First-principles data

gas-phase bond fission of CF3CF2CH3 yielding CH3CFCF3 + F, parent molecule: 1,1,1,2,2-pentafluoropropane by CCSD(T)//ωB97X-D3(BJ) (remark: not checked against measurements) → D_0 5.10 eV
monoclinic zirconium(IV) oxide (P21/c), complex of a vacancy on the O sublattice and a vacancy on the O sublattice, charge +1, spin 1/2, on the O site with 4 Zr at a mean 2.21 Å and the O site with 3 Zr at a mean 2.09 Å, about C1 symmetry, nucleus: Zr with 6 O at 2.03 to 2.26 Å, with the most spin by HSE (remark: hardly checked against measurements for such a metal; much of the isotropic part may be the PAW potential's error; the isotropic part is numerically unsure by about 3 MHz; the orbital term is left out, and may be large; the isotropic part lacks core polarization) → smallest-magnitude principal value of the ⁹¹Zr hyperfine tensor -53.0 MHz, ⁹¹Zr principal hyperfine coupling constant of intermediate magnitude -60.5 MHz, largest-magnitude principal value of the ⁹¹Zr hyperfine tensor -95.4 MHz
CH2C(C)CH2 + O → CH2C(C)CH + OH reaction with all species adsorbed on Mo(111) by optB88-vdW//rev-vdW-DF2 (remark: not checked against measurements) → ΔrE for separately adsorbed species 0.27 eV
self-supporting (101)-cut sheet of tetragonal anatase (I41/amd) TiO2 made up of 4 layers of cations, cell: 2×1, cell area: 39 Å², H2O uptake: 2 per face per cell by PBEsol on r2SCAN+rVV10 geometries (remark: the same calculation in r2SCAN+rVV10 missed its lab check) → surface energy per unit area (mean of both faces, relative to the crystal and free H2O at 0 K) -0.08 J/m^2, adsorption energy per H2O relative to the bare film (negative if favorable) -0.799 eV
monoclinic HfO2 (P21/c), Mg on Hf's site, net spin 1 μB at charge -1 and 0 μB at charge -2 by HISS (remark: one charge is never the lowest (negative U); the carrier changes its orbital on the way; such barriers missed their lab check, and real ones can be far lower) → classical activation energy for electron capture at charge -1, from the CC diagram 2.18 eV, Eb (Marcus), electron capture, q = -1 1.95 eV
amorphous InZnO_x (In/Zn = 5/1), O atom (bonded to 1 In and 2 Zn; 2.82 Å from the defect) at interstitial H (charge -1; as H on metal; nearest metals In at 1.9 Å, In at 2.3 Å, Zn at 2.6 Å, Zn at 2.9 Å and In at 3.2 Å) by r²SCAN (remark: such values missed their lab check; a learned potential made the glass; usually not the lowest form at this charge) → C_Q(¹⁷O) 3.40 MHz, EFG tensor asymmetry 0.84
W2C (P-31m), Mo migration by the interstitial mechanism by RPBE on r2SCAN geometries (remark: not checked against measurements) → migration barrier within the (001) plane 0.83 eV, 3D migration barrier 1.13 eV, solution energy at the highest saddle point, relative to bulk Mo 6.61 eV
amorphous-phase InGaZnO4, O atom (bonded to 3 Ga; to 1 In and 2 Ga without the defect; 3.70 Å from the defect) at an O vacancy holding one H (charge -1; as H on metal; the missing O was bonded to 3 In and 1 Ga; nearest metals Ga at 1.5 Å, Zn at 1.9 Å, Ga at 2.2 Å, Zn at 3.2 Å and Ga at 3.3 Å) by r²SCAN (remark: such values missed their lab check; a learned potential made the glass; metals trap two of the electrons, and in HSE06 such forms are almost never as stable as charge +1) → C_Q(¹⁷O) 4.51 MHz, EFG tensor asymmetry 0.34
HfO2 (monoclinic, (001) orientation) between TiN(111) electrode layers, Ti atom (bonded to 3 N at 2.04 to 2.07 Å and 1 Hf at 2.87 Å; in the electrode's outer plane) in a stack by r2SCAN ΔSCF (remark: atoms' shifts narrowly missed their lab check; one small model of the interface) → Ti 2p3/2 core-level binding energy referenced to EF and calibrated against one experimental peak 454.09 eV, EB(Ti 2p) − mean EB(Ti 2p, electrode interior) -1.11 eV
Sn_Ti in a-TiSi, site average by PBEsol on r2SCAN geometries (remark: not checked against measurements; a learned potential made the glass; other atoms move most in some hops; some hops end in hardly any well; sites were chosen for an easy hop of the host's atom) → Em (hop into adjacent Ti vacancy) 0.34 eV
hexagonal ReB2 (P63/mmc), r2SCAN structure by r²SCAN → ballistic conductance per unit area across the (0001) plane 0.895 ×10¹⁵ S/m², ballistic conductance per unit area across the (10-10) plane 0.463 ×10¹⁵ S/m², ballistic conductance per unit area across the (11-20) plane 0.455 ×10¹⁵ S/m², ballistic conductance per unit area across the (10-11) plane 0.577 ×10¹⁵ S/m²
C15 ScIr2, r2SCAN lattice parameters and atomic positions by HSE (remark: the lattice has imaginary phonons at 295 K in one or more functionals) → ballistic conductance per unit area across the (001) plane 0.389 ×10¹⁵ S/m², ballistic conductance per unit area across the (110) plane 0.371 ×10¹⁵ S/m², ballistic conductance per unit area across the (111) plane 0.370 ×10¹⁵ S/m²